First-principles data

CrHf2C3 (P63/mmc, no. 194) | r²SCAN | mean atomic volume 11.1 Å³ per atom
NF3 (Fd-3, no. 203), (301) slab | r2SCAN+rVV10 (remark: perhaps lowered by a distortion) | E_surf 0.02 J/m²
MgZn2As2 (P-3m1) | r²SCAN | mean atomic volume 19.0 Å³ per atom
Ce3La9N13 (R3, no. 146) | HSE06 | calculated minimum direct band gap 1.87 eV
GeS2 (C2/c, no. 15), (001) slab | r2SCAN+rVV10 | E_surf 0.14 J/m²
ZnAcAsO (R-3m, no. 166) | HSE06 | BTE-calculated a-axis lattice thermal conductivity κL at T = 300 K at the HSE06 level 7.72 W/mK | κ_lat along the b axis at 300 K from the phonon Boltzmann equation in HSE06 7.72 W/mK | lattice part of the thermal conductivity parallel to c at 300 K (Boltzmann transport theory, HSE06 hybrid DFT) 3.51 W/mK | Λ at κ_cum/κL = 0.5 (HSE06 phonon BTE, 300 K) 49.9 nm | isotopically pure mean κL at 300 K (HSE06, BTE) 6.36 W/mK | fraction of the scattering of heat-carrying phonons arising from four-phonon (4ph) processes in an HSE06 Boltzmann transport calculation at 300 K 5.0 %
MoTe2 (P63/mmc, no. 194) | G0W0@r2SCAN | onset energy of fast electron-initiated impact ionization (G0W0) 2.9 eV | calculated Eg (G0W0, as used in the ionization rates) 0.95 eV | G0W0 onset energy for rapid impact ionization by hot holes 2.8 eV | electron lifetime τ(Ec + 15 eV) from G_0W_0 0.53 fs [lab value: band gap 1.0 eV (indirect, bulk)]
Al2Zr3 (P42/mnm, no. 136) | GGA-PBEsol | mass density 5.46 g/cc | energy relative to competing phases 52 meV atom⁻¹ | total DOS at the Fermi energy 1.04 per eV per atom [lab value: density 5.34 g/cm³ (X-ray density)]
RbGdHf2O6 (Cmc21) | r²SCAN | mass density 8.40 g/cc | energy relative to competing phases 10 meV atom⁻¹ | E_coh 6.92 eV atom⁻¹
CsTiWO8As (P3, no. 143), temperature: 300 | Boltzmann equation in the hybrid HSE06 | average lattice thermal conductivity at 300 K (HSE06) 0.83 W/mK | HSE06-BTE phonon thermal conductivity at 300 K, minimised over all directions 0.41 W/mK | κL anisotropy (max/min) at 300 K from the HSE06 phonon BTE 2.50 | average phonon linewidth-to-frequency ratio at 300 K from the Boltzmann transport equation with HSE06 7.51 % | coherence (tunnelling) conductivity normalised to total κL at 300 K (HSE06 + BTE) 38.32 %
CoSr2SbO6 (P-1, no. 2) | r2SCAN+U | electron density-of-states effective mass 12.44 m_0 | hole density-of-states effective mass 3.64 m_0 | smallest splitting between the lowest and next conduction bands near the conduction band minimum 0.00 eV | effective electron mass mn* in the direction of lowest mass 5.92 m_0 | electron effective mass in the heaviest direction 32.69 m_0 | abs(Ec↑ − Ec↓) 0.00 eV
α-Sb2Te3 | r2SCAN+rVV10 | magnetic moment 0.00 Bohr magnetons per atom
SrMgZnN2 (P-3m1) | HSE06 | calculated minimum direct band gap 2.06 eV
Ag3LuTe3 (R-3, no. 148) | r2SCAN+rVV10 | calculated minimum direct band gap 1.29 eV
Pd3Ca6SrO12 (C2, no. 5) | r²SCAN | mass density 4.93 g/cc | energy relative to competing phases 19 meV atom⁻¹ | E_coh 5.04 eV atom⁻¹
Ta2NbB2 (Cmmm), (111) surface | r²SCAN | work function φ 4.29 eV